a free-standing (001) film of 2 cation layers cut from monoclinic (P21/c) ZrO2, bare; HSE06 on r2SCAN+rVV10 geometries (remark: this method missed its lab check; it may have no barrier to the lower form; only metastable; the k-mesh can miss a band edge); ionisation energy from the bulk band edge (mean of both faces): 7.95 eV
a free-standing (100) film of 6 cation layers cut from antipolar orthorhombic (Pbca) HfO2, indexed on a 10.0 × 5.2 × 5.0 Å cell, with 2 HF taken up on each face per 26 Å² cell; one-shot HSE06 on r2SCAN+rVV10 orbitals and geometries (remark: not checked against measurements; sensitive to the arrangement of H; the k-mesh can miss a band edge); ionisation energy (mean of both faces): 8.89 eV; electron affinity averaged over both surfaces: 2.56 eV; calculated bandgap (counting any surface states): 6.33 eV
free-standing (1̄11) slab of monoclinic (P21/c) Hf₀.₅Zr₀.₅O₂ with 2 cation layers, Hf and Zr in alternate planes, in-plane lattice relaxed, with areas as cut, bare; HSE06 on r2SCAN+rVV10 geometries (remark: this method missed its lab check; the k-mesh can miss a band edge); E_vac − E_VBM(bulk) on the side with the higher vacuum level: 7.94 eV; ionisation energy I from bulk E_v at the face with lower E_vac: 7.80 eV